{"formula": "amorphous SiO2 with 4.1 OH per nm²", "case": "those unreacted O-H bonds that were held in place (3 per cell) around the step (O)2HfCl2* + H2O → (O)2HfCl(OH)* + HCl (earlier: HfCl4 binds at O-H and loses Cl as HCl, then the grafted group loses Cl as HCl to another O-H), 1.5 nm² cell", "xc": "finite-field PBEsol", "remark": "not checked against measurements; one small patch, and a learned potential made the glass; the product may have lower forms; each bond is taken as a local mode", "total infrared stretching intensity after the reaction step, polarised perpendicular to the surface [km/mol]": 224}
{"formula": "CH₂CHNH₂* → CHCHNH₂* + H* on the Al-terminated NiAl(100) surface", "xc": "rev-vdW-DF2", "remark": "this method missed its lab check", "barrier height from the adsorbed reactant to the transition state [eV]": 1.30, "TS energy vs. gas-phase reactant [eV]": -1.29}
{"formula": "zinc-blende GaAs", "sg": "F-43m", "case": "Si on Ga's site next to a vacancy of As, in its lowest form at each charge", "xc": "HSE06", "lowest eigenvalue of the elastic dipole tensor in charge state 0 (positive for lattice expansion) [eV]": -17.6, "middle principal value of the elastic dipole tensor Pij at q = 0 (positive = expands the crystal) [eV]": -6.5, "largest eigenvalue of the defect force-dipole tensor at charge 0 (positive when the defect expands the lattice) [eV]": 0.8}
{"formula": "a-In–Ga–Zn–O with cation ratio In:Ga:Zn = 3:1:2", "case": "O atom (bonded to 2 In and 1 Zn; to 3 In and 1 Zn without the defect; 2.69 Å from the defect) at an O vacancy holding two H (charge +2; as one H on metal and a hydroxyl; the missing O was bonded to 4 In; nearest metals In at 2.1 Å, In at 2.3 Å, In at 2.3 Å, In at 2.6 Å and Ga at 3.5 Å)", "xc": "r2SCAN", "remark": "not checked against measurements; a learned potential made the glass; without the cell's charged background, about 0.2 eV higher per unit of positive charge; with the core hole its sign may differ", "initial-state O 1s core-level binding energy shift relative to the O average in the defect-free film [eV]": -0.46, "initial-state O 1s core-level binding energy shift relative to the same atom in the defect-free structure [eV]": -0.07}
{"formula": "zinc oxide (ZnO)", "case": "V_O–Ag_Zn complex, in its lowest form at each charge", "xc": "r2SCAN", "remark": "not checked against measurements", "minimum principal component of the elastic dipole tensor, charge state -1, Fermi level at the valence band maximum (positive for expansion) [eV]": -4.9, "median eigenvalue of Pij for q = -1 and EF = Ev (positive = lattice expansion) [eV]": -4.8, "P_max(q = -1, EF = E_VBM), largest eigenvalue of the elastic dipole tensor (positive = expansion) [eV]": -2.9}
{"formula": "β-Si3N4(0001) with 6.0 NH2 and 6.0 NH per nm², then modified (added HCl: 0.7 per nm²)", "case": "recoil ejection of Si(NH3) from the surface, kick along the outward normal to the group Si(NH3) as a whole, which has 3 Si-N bonds to the surface and whose Si lies 2.70 Å below the highest atom, 1.50 nm² cell at 0 K", "xc": "r2SCAN", "remark": "not checked against measurements", "unrelaxed binding energy of Si(NH₃) (cost of removal as a neutral unit, all atoms fixed) [eV]": 15.79}
{"formula": "magnesium oxide (MgO)", "case": "Rh_Mg defect, net spin 1 μB at charge 0 and 2 μB at charge -1", "xc": "DD-r2SCAN", "E(0/-) - E_VBM [eV]": 5.30, "E_CBM - E(0/-) [eV]": 3.32}
{"formula": "a Ga vacancy near the interface of Si3N4 on the polar faces of Al0.25Ga0.75N", "case": "3.2 Å into the Al0.25Ga0.75N from interface 1, the metal face, (0001), of Al0.25Ga0.75N against Si3N4, at a site bonded to 4 N, Fermi level at the VBM of Al0.25Ga0.75N, against α-Ga", "xc": "HISS", "remark": "one site in one model; a hybrid's energy for a metal is a doubtful reference; not checked against measurements", "formation energy (q = 0) [eV]": 7.42, "formation energy (q = -1) [eV]": 9.49, "formation energy (q = -2) [eV]": 11.92, "formation energy (q = -3) [eV]": 14.79}
{"formula": "the reaction H2O* + O* → 2 OH* on Ni-terminated δ-Ni2Si(100) (axes b < a < c) precovered with 15.3 Si per nm²", "case": "1.05 nm² cell", "xc": "rev-vdW-DF2", "remark": "this method missed its lab check on clean surfaces' barriers; a lower minimum lies just before the saddle; the top lies below the separated reactants or products", "Ea relative to separately adsorbed reactants [eV]": -0.21}
{"formula": "2H-WSe2 (P63/mmc) with O on 6.25% of the Se sites (2.0×10²¹ cm⁻³)", "case": "bulk layered crystal, periodic array of neutral dopants, at the undoped r2SCAN+rVV10 lattice, no spin-orbit coupling", "xc": "LAK on r2SCAN+rVV10 geometries", "remark": "not checked against measurements", "doped-to-undoped conduction band velocity ratio at the filling level for one electron per dopant, corrected for supercell band folding": 0.82, "unfolded CB spectral weight at EF assuming 1 e⁻ per dopant [%]": 72, "O character of the conduction band at the Fermi level corresponding to one electron per dopant [%]": 1.9, "replaced-atom character of the undoped conduction band at the energy corresponding to a filling of one electron per dopant [%]": 2.3}
{"formula": "a-In–Ga–Zn–O with cation ratio In:Ga:Zn = 5:1:3", "case": "O atom (bonded to 4 In; 3.27 Å from the defect) at interstitial H (charge -1; as H on metal; nearest metals Zn at 1.7 Å, Zn at 1.9 Å, In at 2.3 Å, Ga at 2.4 Å and Zn at 3.1 Å)", "xc": "LAK on r2SCAN geometries", "remark": "such values missed their lab check; a learned potential made the glass; usually not the lowest form at this charge", "¹⁷O C_Q [MHz]": 2.23}
{"formula": "polar orthorhombic hafnium oxide", "sg": "Pca2₁", "case": "Ta_Hf–La_Hf complex, charge +1, spin 1/2, about C1 symmetry, nucleus: Ta with 7 O at 1.93 to 2.24 Å, part of the defect, 5.1 Å from the atom with the most spin", "xc": "HSE06", "remark": "transition-metal guests' couplings missed their lab check; a lower, rearranged state exists; the PAW potential made test molecules' isotropic parts too large; the electron may be partly the host's own; the isotropic part lacks core polarization; in a test radical the isotropic part was over 25% off the all-electron value", "isotropic hyperfine coupling constant of ¹⁸¹Ta [MHz]": -1.06}
{"formula": "amorphous Ga2O3", "case": "O atom (bonded to 3 Ga; 3.28 Å from the defect) at an O vacancy (charge +2; the missing O was bonded to 3 Ga; nearest metals Ga at 1.8 Å, Ga at 2.5 Å, Ga at 2.5 Å, Ga at 2.5 Å and Ga at 3.1 Å)", "xc": "r2SCAN", "remark": "not checked against measurements; a learned potential made the glass; includes a lasting rearrangement of the glass; without the cell's charged background, about 0.2 eV higher per unit of positive charge; with the core hole its sign may differ", "initial-state O 1s core-level binding energy shift relative to the O average in the defect-free film [eV]": 0.10, "initial-state O 1s core-level binding energy shift relative to the same atom in the defect-free structure [eV]": 0.41}
{"formula": "aqueous conversion of [Hg(C2H4NO2)(OH)(H2O)] (distorted seesaw, singlet, ligand bound by 1 amine N and 1 carboxyl O) to [Hg(C2H4NO2)(OH)(H2O)2] (seesaw, singlet, ligand bound by 1 amine N)", "case": "balanced by liquid water; ligand, in any protonation state: glycinate", "xc": "LC-ωPBE-D3(BJ)/SMD//B3LYP-D4 with no outer waters", "remark": "not checked against measurements", "standard Gibbs free energy change at 25 °C [kJ mol⁻¹]": 25.2}
{"formula": "first transition state in the aqueous cleavage of the Si-N bond of SiCl(OH)2-NHSiH3 (a cluster model of nitride with leftover Cl) by HF with HCl", "case": "3 further explicit waters, etchant at 1 mol/L, its parts already together, associative path; at this point: Si-F forms", "xc": "B3LYP-D4/C-PCM", "silicon–nitrogen separation along the bond to the leaving group [Å]": 1.822, "magnitude of the imaginary wavenumber [cm-1]": 195, "Si···F distance for the bond being formed [Å]": 2.342, "∠(forming bond, bond to LG) [degrees]": 77}
{"formula": "bare AlN(10-10)", "case": "Si atom (in H4Si2; bonded to 2 H and Si, and to N of the surface; one of 2 alike) of reacted Si2H6 (split into H4Si2 (on N) and 2 × H (on Al)), coverage 1.08 per nm²", "xc": "r2SCAN ΔSCF on r2SCAN+rVV10 geometries", "remark": "not checked against measurements; other products may be lower", "chemical shift ΔEb of the silicon 2p3/2 binding energy relative to silicon bonded to 3 hydrogen atoms and to silicon in Si₂H₆ vapour [eV]": -0.41, "Si 2p3/2 BE shift due to initial-state effects (ref. Si bound to 3 H and Si in Si₂H₆ vapour) [eV]": 1.27, "core-hole screening contribution to the Si 2p3/2 binding energy shift with respect to Si bound to 3 H and another Si in gaseous Si₂H₆ [eV]": -1.68}